LDA gives indium substituting for tungsten (InW) (site 3 of 4) in W₄S₅Se₃ (No. 6) (25% In) a calculated occupied-unoccupied gap of 0.000 eV.
rev-vdW-DF2 predicts that a sheet of Fe2SSe (P4mm) (2 layers) (remark: doubtful) has an average nearest-neighbor distance ⟨d_NN⟩ of 2.193 Å, a thickness between the outermost atoms of 7.848 Å and an average interlayer spacing of 5.235 Å.
LDA predicts that a (112̄0)-oriented SnMgCS surface (No. 160) (5.7 Å film) has an ionization potential (IP) of 3.66 eV.
r²SCAN predicts that PbAg₂GeS₄ (No. 39) (remark: doubtful: it includes the strain energy of another functional's geometry) has an E_f of -0.28 eV per atom. Measurements on PbAg2GeS4 (phase not stated) find a formation enthalpy of -303.6 kJ/mol (298 K, saturated solid solution based on the compound, extrapolated from 240-290 C, EMF).
LDA gives a neutral germanium-on-antimony antisite defect (GeSb) (site 2 of 2) in a sheet of GeSb₂Se₄ (28-atom cell) a calculated widest gap in the density of states around E_F of 0.280 eV and a calculated occupied-unoccupied gap of 0.000 eV.
PBE predicts that the (11-20) surface of NaKCl2 (R-3m) (4.3 Å film) has a calculated energy band gap of 4.56 eV.
PBEsol predicts that a neutral I interstitial in wurtzite CuI (P63mc) (36-atom cell, I-rich) has a defect formation enthalpy ΔH_f of 2.17 eV.
PBEsol gives the (110) surface plane of orthorhombic tridymite (SiO₂) (No. 20) (13.0 Å film) a γ_surf of 1.69 J/m2. Measurements on SiO2 (amorphous) find a mean surface energy of 0.26 J/m² (siloxane (Si-O-Si) surface).
PET-MAD-S 1.6 (machine-learned potential) gives a neutral Pd vacancy in cubic Laves phase SrPd2 (Fd-3m) (24-atom cell, Pd-rich) a defect formation enthalpy ΔH_f of 1.84 eV.
LAK gives NbHf₃N₄ (No. 221) a DOS near E_F (about ±0.4 eV) of 0.383 states/eV per atom.
PBEsol gives a (010)-oriented ZnHg₂Te₃ surface (No. 44) (13.8 Å film) an ionization potential (IP) of 4.99 eV.
PBEsol+D3(BJ) gives a (101̄0)-oriented wurtzite InN surface (No. 186) (15.3 Å film) a calculated energy band gap of 0.16 eV. When bulk InN (wurtzite, P63mc) is measured, the band gap is 0.69 eV (298 K).
r²SCAN gives In substituting for Bi (site 1 of 2) in PtBiSb (R3) (25% In) a DOS near E_F (about ±0.4 eV) of 0.415 states/eV per atom.
HSE06@PBE gives tellurium substituting for sulfur (TeS) (site 4 of 4) in a sheet of Mo₃S₄Se₂ (1 in 12) a calculated widest gap in the density of states around E_F of 2.414 eV and a calculated occupied-unoccupied gap of 2.414 eV.
PBE gives an isolated sheet of Bi₃Sb₃Se₄Te₅ (remark: doubtful) an electron affinity of 4.38 eV.
r2SCAN+SOC gives a substitutional cadmium dopant (CdIn) in In (No. 229) (1 in 32) (remark: doubtful: it includes the strain energy of another functional's geometry) a substitutional energy of 0.03 eV.
PBE gives GeSiC (No. 156) a cell volume per atom of 14.3 Å3/atom.
HSE06@PBE predicts that a (112̄0)-oriented rhombohedral AlBiO₃ surface (5.4 Å film) has an ionization potential (IP) of 6.13 eV.
PBE gives Se substituting for Cl (next to 1 Sc) in NaScCl4 (Pbcn) (1 in 16) a net spin magnetic moment per cell of 1 μB and a largest atomic spin magnetic moment of 0.362 μB.
PBEsol predicts that VFe2Co (P4/mmm) (remark: doubtful) has a bulk modulus B of 213 GPa.
PET-OMat-S (machine-learned potential) predicts that WMo₂TaCN₃ (No. 156) has a bulk modulus B of 339 GPa.
LDA gives NbSiAs (No. 129) a DOS near E_F (about ±0.2 eV) of 0.214 states/eV per atom.
rVV10 predicts that an isolated sheet of MoWO₆ (No. 26) (2 layers) (remark: doubtful) has an ionization potential (IP) of 8.85 eV.
r²SCAN predicts that the neutral carbon interstitial (Cᵢ) in MoN (No. 194) (32-atom cell, Mo-rich) (remark: doubtful: it includes the strain energy of another functional's geometry) has a defect formation enthalpy ΔH_f of 3.96 eV.